Calculated properties

When Cl adsorbed on clean Ta(110), coverage 1.1 nm⁻² (0.92 nm² surface cell) is calculated with r2SCAN+rVV10 (remark: from a provisional projection), the ⟨ICOHP⟩ of intact Ta–Ta back bonds, before modification, surface Ta sites taking up 1 added Cl is -2.38 eV and the avg. ICOHP (Ta–Ta back bonds, intact), after modification, surface Ta bound to 1 added Cl is -2.24 eV.
When a Zn atom (bonded to 4 O; 3.27 Å from the defect) at interstitial H (charge -1; as a hydroxyl; nearest metals Zn at 2.6 Å, In at 2.6 Å, In at 2.9 Å, In at 2.9 Å and In at 3.0 Å) in amorphous In-Ga-Zn-O (In:Ga:Zn = 2:1:2) is calculated with r2SCAN (remark: not checked against measurements; a learned potential made the glass; it may ionize in a larger cell; metals trap two of the electrons, and in HSE06 such forms are almost never as stable as charge +1; without the cell's charged background, about 0.2 eV higher per unit of positive charge; with the core hole its sign may differ), the initial-state zinc 1s core-electron binding energy minus its mean value in the film without defects is -0.61 eV and the change in the atom's initial-state Zn 1s binding energy on introducing the defect is -0.15 eV.
We ran HSE06 on a germanium–silicon defect pair (Ge_Zr–Si_Zr) in monoclinic O2Zr (charge -1, spin 1/2, about C1 symmetry, nucleus: O with 1 Ge at 1.85 Å and 2 Zr at 2.07 to 2.17 Å, 1.85 Å from the atom with the most spin) (remark: this charge is never the stable one) and found that its Fermi contact hyperfine coupling a_iso of ¹⁷O is -52.8 MHz, its ¹⁷O anisotropic HFCC A_aniso (A∥ = A_iso + 2A_aniso) is -14.5 MHz, its e²qQ/h for ¹⁷O is -3.79 MHz, its nuclear quadrupole coupling asymmetry η is 0.35, its spin density integrated over the atom's Voronoi cell is 0.085 electrons and its local s-channel spin population (PAW-sphere projection) is 0.006 electrons.
We ran CCSD(T)//ωB97X-D3(BJ) on gas-phase ligand exchange between SiH2I2 and SiF4 to form SiHFI2 and SiHF3 (remark: not checked against measurements) and found that its molar reaction enthalpy Δ_rH at T = 298 K is 15.8 kJ/mol.
We ran r2SCAN+rVV10 on a free-standing wurtzite (P6_3mc) ZnO(0001) slab with 7 cation layers (2×2 cell, with 2 × (OH⁻ added on the positive face and H⁺ added on the negative face), doped with 1 Ga for Zn and 1 N for O per 36 Å² cell, dopants in the middle layers) (remark: not checked against measurements) and found that its mean doping-induced bond-vector change in cation layer 7 from the positive polar face is 0.01 Å.
We ran r2SCAN on an In atom (bonded to 6 O; 3.32 Å from the defect) at an O vacancy with one H 2.1 Å away (charge -1; as H on metal; the missing O was bonded to 3 In; the metals nearest to the vacant site are In at 1.7 Å, In at 1.8 Å, In at 2.2 Å, In at 3.6 Å and In at 3.9 Å) in a-In-Zn-O (cation ratio In:Zn = 5:1) (remark: such values missed their lab check, which had only other elements; a learned potential made the glass; the structure isn't a minimum in HSE06; metals trap two of the electrons, and in HSE06 such forms are almost never as stable as charge +1) and found that its indium-115 quadrupolar coupling C_Q is 279 MHz and its asymmetry parameter of the nuclear quadrupole interaction is 0.88.
We ran HSE06 on r2SCAN geometries on an O atom (bonded to 3 In and 1 Ga at 1.83 to 2.29 Å) in amorphous In-Ga-Zn-O (In:Ga:Zn = 3:1:1) (pristine, quenched model 8) (remark: such values missed their lab check; a learned potential made the glass) and found that its ¹⁷O NMR quadrupolar coupling parameter C_Q is 2.34 MHz.
When the band of the free N-H stretch of weakly hydrogen-bonded NH2 bonded to Si (one mode per cell) at the reacting site before the step N-HfCl2(NH2)* + NH3 → N-HfCl(NH2)2* + HCl (earlier: HfCl4 binds at N-H and loses Cl as HCl, then NH3 replaces the grafted group's Cl with NH2, releasing HCl) on β-Si3N4(0001) functionalized with NH2 at 6.0/nm² and NH at 6.0/nm² (cell area 1.5 nm²) is calculated with PBEsol, the mean length of the bonds involved in the stretch is 1.022 Å.
We ran optB88-vdW//rev-vdW-DF2 on the reaction AlH3(N(CH3)3)* → AlH2(N(CH3)3)* + H* on Al/Co-terminated CoAl(110) precovered with 6.6 CO per nm² (surface cell area 0.91 nm²) (remark: the same calculation in rev-vdW-DF2 missed its lab check on clean surfaces' barriers; the saddle has no imaginary mode on a rigid slab) and found that its transition-state energy relative to the adsorbed reactant is 0.95 eV, its apparent activation energy relative to the gas-phase reactant is -1.96 eV and its transition-state energy relative to that on the clean surface, both referenced to the gas phase is 1.28 eV.
When Mo(CO)6* → Mo(CO)5* + CO* on Mo(321) precovered with 10.8 H atoms/nm² (surface cell area 1.67 nm²) is calculated with r2SCAN+rVV10//rev-vdW-DF2 (remark: the same calculation in rev-vdW-DF2 missed its lab check on clean surfaces' barriers; the saddle has no imaginary mode on a rigid slab), the apparent activation energy relative to the gas-phase reactant is -4.12 eV.
When H interstitial near the amorphous HfO2/amorphous SiO2 interface (depth of 0.1 Å in amorphous HfO2 from interface 1, 1 O neighbor(s) in charge state +1, 1 Si neighbor(s) in charge state -1) is calculated with TASK (remark: one site in one model; a metastable level in HSE06; the H stays a proton, with its electrons on the stack's own atoms; the same calculation in HSE06 missed its lab check), the Fermi level above the amorphous HfO2 VBM at which charge states +1 and 0 have equal formation energy is 4.47 eV.
We ran transition-state theory on r2SCAN+rVV10 on the etch step *ZnF + HF(g) → *ZnF-F + H (on 1 O), where F is shared with Zn and Zn (HF splitting its H-F bond) on fluorinated wurtzite ZnO(0001), with 5.6 bridging F per nm² (at a site with one Zn that starts bonded to O at 1.93, O at 1.93, O at 1.94 and F at 2.07 Å, 1.08 nm² cell) (remark: not checked against measurements; a barrierless path may exist; the polar slab has an unscreened field) and found that its decadic logarithm of the barrier-crossing frequency per vacant site in s⁻¹ from the gas at 1 Torr and 250 °C is 1.7, its decadic logarithm of the barrier-crossing frequency per vacant site in s⁻¹ from the gas at 1 Torr and 600 °C is 2.1, its base-10 logarithm of the first-order rate constant in s⁻¹ for reaction of the adsorbed reactant at 25 °C is -6.0, its base-10 logarithm of the first-order rate constant in s⁻¹ for reaction of the adsorbed reactant at 250 °C is 2.2 and its base-10 logarithm of the first-order rate constant in s⁻¹ for reaction of the adsorbed reactant at 600 °C is 6.6.